| compound | symmetry | case | theory | remark | result |
|---|---|---|---|---|---|
| wurtzite CdS | P63mc | Pd on Cd's site | HSE06 | - | zero phonon line (hole capture at charge -1) 1.51 eV; relaxation energy (hole capture at charge -1) 0.45 eV; mean phonon energy (hole capture at charge -1) 22 meV; classical barrier to nonradiative capture (hole capture at charge -1) 0.62 eV; emission peak if radiative (hole capture at charge -1) 1.06 eV; emission width at 300 K (hole capture at charge -1) 0.37 eV |
| GaAl7N8 | Cm | Ca on Al's site, an ordered alloy, on the 2a site with 4 N neighbours at a mean 1.90 Å | HSE06 | a lower state may be missing; not checked against measurements | zero phonon line (electron capture at charge 0) 4.28 eV; relaxation energy (electron capture at charge 0) 0.78 eV; mean phonon energy (electron capture at charge 0) 75 meV; lower bound on the Huang Rhys factor (electron capture at charge 0) 10.4; classical barrier to nonradiative capture (electron capture at charge 0) 3.93 eV; emission peak if radiative (electron capture at charge 0) 3.50 eV |
| luzonite Ga0.75Al0.25As | P-43m | point defect Pt(i), ordered alloy | r²SCAN with HSE06 band edges | a lower state may be missing | zero phonon line (electron capture at charge +1) 1.43 eV; relaxation energy (electron capture at charge +1) 0.18 eV; mean phonon energy (electron capture at charge +1) 22 meV; lower bound on the Huang Rhys factor (electron capture at charge +1) 8.3; classical barrier to nonradiative capture (electron capture at charge +1) 2.10 eV; emission width at 300 K (electron capture at charge +1) 0.24 eV |
| tetragonal MgF2 | - | point defect Ni(i) | r²SCAN with HSE06 band edges | a lower state may be missing; an unsure finite-size correction | zero phonon line (hole capture at charge +1) 5.03 eV; relaxation energy (hole capture at charge +1) 2.26 eV; mean phonon energy (hole capture at charge +1) 48 meV; lower bound on the Huang Rhys factor (hole capture at charge +1) 47.0; classical barrier to nonradiative capture (hole capture at charge +1) 0.85 eV; emission width at 300 K (hole capture at charge +1) 0.91 eV |
| cubic ordered Ga0.25Al0.75P | P-43m | point defect Au(Ga), ordered alloy | HSE06 | - | zero phonon line (hole capture at charge -2) 1.34 eV; relaxation energy (hole capture at charge -2) 0.19 eV; mean phonon energy (hole capture at charge -2) 38 meV; lower bound on the Huang Rhys factor (hole capture at charge -2) 5.1; classical barrier to nonradiative capture (hole capture at charge -2) 1.71 eV; emission peak if radiative (hole capture at charge -2) 1.15 eV |